First-principles data

NaGeIrO5 (C2/c)
functional: r2SCAN+rVV10
crystallographic density Dx: 6.47 g/cm3
energy of cohesion: 4.82 eV/atom
density of states at the Fermi level: 0.262 per eV per atom

Mn₃O₆Rb (Cm)
functional: DFT-r2SCAN
crystallographic density Dx: 3.95 g/cm3
formation energy with respect to competing phases: -19 meV/atom
energy of cohesion: 4.82 eV/atom

LaMgZn₂ (Fm-3m)
functional: DFT-r2SCAN
crystallographic density Dx: 5.54 g/cm3
formation energy with respect to competing phases: -31 meV/atom
energy of cohesion: 2.49 eV/atom
density of states at the Fermi level: 0.39 per eV per atom

Ga₃LaRh₂ (Cmmm)
functional: DFT-PBE
crystallographic density Dx: 8.39 g/cm3
formation energy with respect to competing phases: 70 meV/atom
energy of cohesion: 4.60 eV/atom
density of states at the Fermi level: 0.55 per eV per atom

NiAs-type IrSn (P6₃/mmc)
functional: DFT-r2SCAN
crystallographic density Dx: 13.30 g/cm3
formation energy with respect to competing phases: -20 meV/atom
energy of cohesion: 5.45 eV/atom
density of states at the Fermi level: 0.37 per eV per atom

BeSiZr (P6₃/mmc)
functional: DFT-r2SCAN
crystallographic density Dx: 4.89 g/cm3
formation energy with respect to competing phases: -106 meV/atom
energy of cohesion: 5.50 eV/atom
density of states at the Fermi level: 0.14 per eV per atom
experimental value: density = 4.95 g/cm³ (filled NiAs type, X-ray diffraction)

F₆MnSr (R-3m)
functional: DFT-r2SCAN
crystallographic density Dx: 4.31 g/cm3
formation energy with respect to competing phases: -143 meV/atom
energy of cohesion: 4.62 eV/atom
experimental value: density = 4.43 g/cm³ (BaGeF6 type, powder, X-ray density)

CoF₈V (P2₁)
functional: r2SCAN+U
crystallographic density Dx: 3.19 g/cm3
formation energy with respect to competing phases: 6 meV/atom

gamma-silver sulfide iodide
functional: rev-vdW-DF2
crystallographic density Dx: 6.92 g/cm3
formation energy with respect to competing phases: 26 meV/atom
experimental value: Ag3SI (β, Pm-3m): density = 6.86 g/cm³ (single crystal, measured density)

BaKNbO₄ (C2/m)
functional: DFT-r2SCAN
crystallographic density Dx: 4.27 g/cm3
energy of cohesion: 5.82 eV/atom

Fe₂LaO₆Sr (C2)
functional: DFT-r2SCAN
crystallographic density Dx: 6.19 g/cm3
formation energy with respect to competing phases: 9 meV/atom
energy of cohesion: 5.74 eV/atom
density of states at the Fermi level: 0.14 per eV per atom

hafnium monoboride (C2/m)
functional: DFT-PBE
crystallographic density Dx: 11.99 g/cm3
formation energy with respect to competing phases: 30 meV/atom
energy of cohesion: 7.06 eV/atom
density of states at the Fermi level: 0.51 per eV per atom
experimental value: HfB (phase not stated): density = 12.8 g/cm³ (specific gravity)

CuLiSc₂Se₄ (R3m)
functional: DFT-r2SCAN
crystallographic density Dx: 4.75 g/cm3
formation energy with respect to competing phases: 13 meV/atom
energy of cohesion: 4.50 eV/atom

RaSr2I6 (P31m)
functional: r2SCAN+rVV10
crystallographic density Dx: 5.05 g/cm3
formation energy with respect to competing phases: 29 meV/atom
energy of cohesion: 3.54 eV/atom

Co₃InSc₂ (P6₃/mmc)
functional: DFT-r2SCAN
crystallographic density Dx: 6.63 g/cm3
formation energy with respect to competing phases: 68 meV/atom
energy of cohesion: 4.36 eV/atom
density of states at the Fermi level: 0.50 per eV per atom

K3NiO2 (P4/mmm)
functional: DFT-r2SCAN
crystallographic density Dx: 2.44 g/cm3
formation energy with respect to competing phases: 109 meV/atom
energy of cohesion: 3.21 eV/atom
density of states at the Fermi level: 0.55 per eV per atom